Computed values

At the PBEsol on HSE06 geometries level, a F–H defect pair (F_O–Hᵢ) in alpha-aluminum oxide (charge -1, spin 1/2, about C1 symmetry, nucleus: Al with 6 O at 1.79 to 2.00 Å, 3.22 Å from the atom with the most spin) (remark: this charge is never the stable one) shows a quadrupole coupling eQVzz/h of ²⁷Al of -6.00 MHz and a net spin on the atom (in its Voronoi cell) of 0.011 electrons.
At the r²SCAN on r²SCAN+rVV10 geometries level, reacted HCl (split into Cl (on Zn) and H (on O)) on clean amorphous InGaZnO₄ surface (coverage 0.86 per nm²) (remark: one small patch, and a learned potential made the glass; other products may be lower) shows a shift of the vacuum level by the adsorbate (relative to the adsorbate-free surface) of -0.09 eV.